The point defect v_Te⁰ (site 2 of 3) in CdZn₃STe₃ in No. 6 (32-atom supercell, referenced to the pure elements) was studied in LDA (remark: doubtful: it includes the strain energy of another functional's geometry), where its ΔEf equals 4.21 eV.
The (10-10) surface of Sc3CuZn3Si2 in P-62m (16.6 Å film) was studied in PBEsol, where its calculated electronic band gap equals 0.00 eV.
The (001) surface of InSb in P42/mnm (11.6 Å film) was studied in PBEsol, where its specific surface energy equals 0.38 J m-2.
The point defect Sc_Zn (site 2 of 2) in Zn₃Ta₂O₈ in No. 15 (sublattice concentration 1/6) was studied in PBEsol (remark: doubtful: the result may have an error that comes from the set-up or the analysis), where its largest local magnetic moment (spin contribution) equals 0.195 Bohr magnetons.
Within MVS, the BaPt₂AsSb (010) surface in No. 11 (film thickness 4.6 Å) is found to have a calculated electronic band gap of 0.00 eV.
Within r²SCAN, Na₃CrSiCO₇ in No. 11 is found to have a θD from the mean sound velocity of 491.5 K.
La2NiGeO6 in C2/m was studied in HSE06 (remark: not the ground state), where its calculated largest eigenvalue gap in the neighborhood of the Fermi level equals 4.373 eV, its calculated energy of the lowest unoccupied state relative to the highest occupied state equals 4.373 eV and its largest local magnetic moment (spin contribution) equals 1.740 Bohr magnetons.
Sc₈Pt₆SnGe in No. 42 was studied in TM, where its formation energy per atom equals -1.00 eV/atom.
The (100) surface of PbHg4Se5 in Imm2 (4.4 Å film) was studied in r²SCAN, where its specific surface energy equals 0.16 J m-2.
the AlNbO₄ (001) surface in No. 13 (film thickness 9.7 Å) was studied in TASK, where its electron affinity (EA) equals 3.15 eV.
SnSbO₂Cl in No. 63 was studied in LDA, where its calculated electronic band gap equals 1.41 eV.
Within LDA, the In₃Al₂AsSb₄ (100) surface in No. 5 (film thickness 5.0 Å) is found to have an E_vac − E_VBM of 4.85 eV.
the BaAg₅Ga₂ (010) surface in No. 71 (film thickness 11.3 Å) was studied in r²SCAN, where its ⟨dNN⟩ equals 2.717 angstrom, its distance between the top and bottom atomic planes of the slab equals 9.947 angstrom and its closest atom–atom distance equals 2.552 angstrom.
Within r²SCAN, the point defect P_O (site 1 of 9) in La₄LuScO₉ in No. 8 (sublattice concentration 1/18) is found to have a calculated largest eigenvalue gap in the neighborhood of the Fermi level of 1.775 eV and a calculated energy of the lowest unoccupied state relative to the highest occupied state of 0.947 eV.
Within LDA, In₅NAs₄ in No. 44 is found to have a N(E) within ~0.4 eV of EF of 0.062 states/eV per atom.
NaO₂Br in No. 14 was studied in r²SCAN, where its calculated largest eigenvalue gap in the neighborhood of the Fermi level equals 2.459 eV and its calculated energy of the lowest unoccupied state relative to the highest occupied state equals 2.459 eV.
The point defect Sr_Rh in TiRh₃ in No. 221 (sublattice concentration 1/24) was studied in r2SCAN+SOC, where its N(E) within ~0.4 eV of EF equals 0.795 states/eV per atom.
Within HSE06, LiCuIn₄AsPS₄ in No. 31 is found to have a calculated electronic band gap of 1.21 eV.
Sn₂PtS₃Se₃ in No. 156 was studied in r2SCAN+D3(BJ)-ATM, where its calculated largest eigenvalue gap in the neighborhood of the Fermi level equals 0.516 eV and its calculated energy of the lowest unoccupied state relative to the highest occupied state equals 0.516 eV.
Within rVV10, the point defect F_S in 1T-VS₂ (12.5% F doping) is found to have a N(E) within ~0.4 eV of EF of 0.571 states/eV per atom, a spin polarization near EF of -0.40 %, a total spin magnetic moment of the cell of 3.244 Bohr magnetons and a largest local magnetic moment (spin contribution) of 0.957 Bohr magnetons.
Within HSE06, the Ba₂MgSn₆ (10-10) surface in No. 164 (film thickness 12.0 Å) is found to have a calculated electronic band gap of 0.00 eV.
The (010) surface of Tl5BiSe4 in C2/m (6.4 Å film) was studied in PET-OMat-S (machine-learned potential), where its specific surface energy equals 0.28 J m-2.
the MgCd₂SSe₂ (001) surface in No. 71 (film thickness 11.7 Å) was studied in PBEsol, where its specific surface energy equals 0.55 J m-2.
Ba8Ag2AsP in C2/m was studied in HSE06, where its calculated electronic band gap equals 0.00 eV.